the gas-phase dissociative ionization e⁻ + SnCl2(AsH3) → SnCl2⁺ + AsH3 + 2 e⁻
functional: PBE0-D3(BJ)//ωB97X-D3(BJ)
remark: not checked against measurements
thermodynamic energy threshold E_thr at 0 K: 10.24 eV

gaseous SiF3O, name: trifluorosiloxy radical
functional: binary-encounter-Bethe (BEB) theory on Hartree-Fock orbitals with an ωB97M-V threshold
remark: not checked against measurements
total cross section for ionization by electron impact at 15 eV: 0.0275 Å²
total cross section for ionization by electron impact at 20 eV: 0.315 Å²
total cross section for ionization by electron impact at 30 eV: 2.06 Å²
total cross section for ionization by electron impact at 50 eV: 4.21 Å²
total cross section for ionization by electron impact at 70 eV: 5.21 Å²
total cross section for ionization by electron impact at 100 eV: 5.74 Å²

Br-modified (100) Si (2×1 reconstruction, starting termination of one H per dimer atom, 5.1 Br-for-H substitutions per nm²), recoil ejection of Br from the surface, outermost Br atom with 1 Br-Si bond to the surface, 4.909 eV recoil along the outward surface normal, 1.18 nm² cell, 0 K, single trajectory
functional: r²SCAN molecular dynamics
restoring force F acting on the recoiling Br atom at 16.19 fs: 2.32 eV/Å
restoring force F acting on the recoiling Br atom at 33.79 fs: 2.23 eV/Å
restoring force F acting on the recoiling Br atom at 53.59 fs: 1.96 eV/Å
restoring force F acting on the recoiling Br atom at 79.99 fs: 1.42 eV/Å
restoring force F acting on the recoiling Br atom at 117.39 fs: 0.40 eV/Å

the reaction Rh(C2H4)2* → Rh(C2H4)* + C2H4* on Al/Rh-terminated RhAl(110)
functional: RPBE//rev-vdW-DF2
remark: this method puts whole depositions too far uphill
surface reaction energy ΔE, each adsorbate in its own cell: -0.02 eV

a-HfO₂ between two TiN(001) contacts (5.2 extra O/nm²), Ti atom (bonded to 5 N at 1.94 to 2.12 Å; 4.1 Å from the defect's centre; 0.3 Å into the electrode from the electrode's outer plane) at H on O's site (2.6 Å into the amorphous HfO2 from the electrode's outer plane) in a stack
functional: PBEsol ΔSCF on r²SCAN geometries
remark: atoms' shifts narrowly missed their lab check; one small model of the interface; the stack has a lower, rebuilt form; atoms move off their sites
Ti 2p3/2 BE (vs. EF, calibrated to one measured line): 455.70 eV
ΔEB(Ti 2p) relative to the electrode-interior average without the defect: 0.19 eV
Ti 2p core-level shift in the initial-state approximation, relative to the average for atoms inside the electrode in the absence of the defect: 0.18 eV
total minus initial-state Ti 2p core-level shift, both measured from the mean line inside the electrode in the defect-free model: 0.01 eV

amorphous In-Ga oxide (In:Ga = 1:2), O atom (bonded to 2 Ga; 1.88 Å from the defect) at interstitial H (charge +1; as a hydroxyl; nearest metals Ga at 2.4 Å, In at 2.5 Å, Ga at 2.6 Å, In at 2.7 Å and Ga at 2.8 Å)
functional: DFT (r2SCAN)
remark: not checked against measurements; a learned potential made the glass; without the cell's charged background, about 0.2 eV higher per unit of positive charge; with the core hole its sign may differ
O 1s binding energy shift in the initial-state approximation, relative to the O mean in the pristine film: -0.32 eV
initial-state O 1s core-level binding energy shift relative to the same atom in the defect-free structure: -0.02 eV

Cl⁻ production by DEA to gas-phase CFClBrI with CFBrI as the neutral fragment
functional: PBE0-D3(BJ)//ωB97X-D3(BJ)
remark: not checked against measurements
thermodynamic energy threshold E_thr at 0 K: -0.46 eV

BaMg₂Sn₂ [P4/nmm, #129], r2SCAN-relaxed structure
functional: r²SCAN + Boltzmann transport with a constant relaxation time
remark: this method missed its lab check on Hall coefficients for a constant mean free path; a component's sign depends on the scattering that is assumed; may not be converged; so anisotropic that a polycrystal's value can lie far from the mean
ordinary Hall effect (OHE) coefficient in a weak a-axis magnetic field at 295 K (negative for electrons): 17.8 ×10⁻¹⁰ m³/C
295 K low-field ordinary Hall coefficient (B along c, electrons negative, holes positive): -0.118 ×10⁻¹⁰ m³/C
direction-averaged initial slope dρ_H/dB of the ordinary Hall resistivity at 295 K (negative if electron-like): 11.8 ×10⁻¹⁰ m³/C

O–P bond cleavage in adsorbed PO, leaving O* and P*, on θ-CuAl₂(001) with Al termination
functional: rev-vdW-DF2
remark: this method missed its lab check; the surface itself rearranges
Ea from the adsorbed reactant: 0.46 eV

dissociative electron ionisation of an isolated CH₃Br molecule giving neutral CH₃, Br⁺ and 2 outgoing electrons
functional: ωB97M-V//ωB97X-D3(BJ)
thermodynamic energy threshold E_thr at 0 K: 14.61 eV

gaseous Li(dmae), name: (2-dimethylaminoethoxo)lithium
functional: ωB97M-V//ωB97X-D3(BJ)
remark: not checked against measurements
first vertical ionization energy: 7.65 eV
IE_ad: 7.27 eV

rutile (100) TiO₂/HfO₂ SL, 1 and 1 cation planes in turn, stress-free, space group Cmm2
functional: DD-PBE0 on r²SCAN+rVV10 geometries
remark: not checked against measurements
computed band-gap energy: 4.25 eV

the gas-phase dissociation Zr(CF3)(OMe)3 → Zr(OMe)3 + CF3
functional: ωB97M-V//ωB97X-D3(BJ)
remark: not checked against measurements
dissociation energy at 0 K: 3.33 eV

gas-phase dissociation Ge(O)Me → GeO + CH3
functional: B2GP-PLYP-D3(BJ)//ωB97X-D3(BJ)
remark: not checked against measurements
dissociation energy at 0 K: 0.41 eV

bare C54-TiSi2(001), Si atom (in Cl2Si2; bonded to Cl and Si, and to 2 Si and 2 Ti of the surface; one of 2 alike) of reacted Si2Cl6 (split into Cl2Si2 (on Si and Ti), 3 × Cl (on Ti) and Cl (on Si and Ti)), coverage 0.64 per nm²
functional: RPBE ΔSCF on r²SCAN+rVV10 geometries
remark: not checked against measurements; the thin slab distorts; the surface is metastable, as it has a lower form; other products may be lower
vacuum-referenced Si 2p3/2 binding-energy shift (work function of the adsorbate-free surface added) vs. gas-phase Si₂Cl₆ (Si bonded to 3 Cl and Si): -5.48 eV

orthorhombic Pca2_1 HfO₂ with Y and Gd on 3.12% and 3.12% of the cation sites and compensating V_O on 1.56% of the O sites, zero stress, single Hf₃₀YGdO₆₃ SQS, homogeneous polarization switching via the tetragonal phase
functional: r²SCAN+rVV10
remark: not checked against measurements; the tetragonal structure is distorted
polarization reversal barrier: 69.5 meV per formula unit
relative energy of the reversed state (initial state = 0, dopants not redistributed): 21.4 meV per formula unit
half the switched polarization along c: 49.1 μC/cm²